| Crystal | Symmetry | Functional | Result |
|---|---|---|---|
| Ta4GaSiN2 | P-6m2 | TM | density of states within about 0.2 eV of the Fermi level 0.383 states/eV per atom |
| Cu3NCl2I | Pm | PBEsol | density of states within about 0.2 eV of the Fermi level 0.736 states/eV per atom; spin polarisation near the Fermi level -20.13 %; largest spin moment on one atom 0.200 μB |
| tetragonal LaY₂Sn | P4mm, no. 99 | MS-PBEl | density of states within about 0.2 eV of the Fermi level 0.954 states/eV per atom; mean Fermi velocity 2.944 10⁵ m/s |
| HfNb2Al | P4/mmm | MS0 | density of states within about 0.2 eV of the Fermi level 0.947 states/eV per atom; mean Fermi velocity 3.076 10⁵ m/s |